- Sn2TaO2F5 (space group P-1), nonmagnetic calculation: r2SCAN+rVV10 calculated density 5.45 g/cc, cohesive energy (E_coh) 5.25 eV/atom
- LaPt2B (space group P6222): GGA-PBE calculated density 12.49 g/cc, ΔE vs. competing phases -12 meV per atom, cohesive energy (E_coh) 6.31 eV/atom, electronic DOS g(E_F) 0.28 per eV per atom
- Li2CaF4 (space group Cmcm): r²SCAN calculated density 3.01 g/cc, cohesive energy (E_coh) 4.81 eV/atom
- PbCuF4 (space group P4/mbm): r2SCAN+rVV10 calculated density 6.67 g/cc, ΔE vs. competing phases 12 meV per atom, cohesive energy (E_coh) 4.01 eV/atom
- HfNI (space group Pmmn): r2SCAN+D3 calculated density 7.42 g/cc
- CuTiCl6 (space group P-1): r2SCAN+U+rVV10 calculated density 2.91 g/cc, ΔE vs. competing phases 65 meV per atom
- YV4P2 (space group P42/mnm): r²SCAN calculated density 5.65 g/cc, cohesive energy (E_coh) 5.06 eV/atom, electronic DOS g(E_F) 0.559 per eV per atom
- KNiO (space group I4/mmm): r²SCAN calculated density 3.28 g/cc, ΔE vs. competing phases 105 meV per atom, cohesive energy (E_coh) 3.79 eV/atom
- ZrPdIn (space group P-62c): GGA-PBE calculated density 8.76 g/cc, ΔE vs. competing phases -20 meV per atom, cohesive energy (E_coh) 4.68 eV/atom, electronic DOS g(E_F) 0.57 per eV per atom
- NiMn2Se4 (space group C2/m): r2SCAN+rVV10 calculated density 5.97 g/cc, cohesive energy (E_coh) 3.83 eV/atom, electronic DOS g(E_F) 0.495 per eV per atom
- La3Ni2TaO9 (space group P-3m1): r2SCAN+U calculated density 7.62 g/cc, ΔE vs. competing phases 87 meV per atom
- rubidium tantalate (space group Cmcm): r²SCAN calculated density 6.85 g/cc, ΔE vs. competing phases 53 meV per atom, cohesive energy (E_coh) 6.25 eV/atom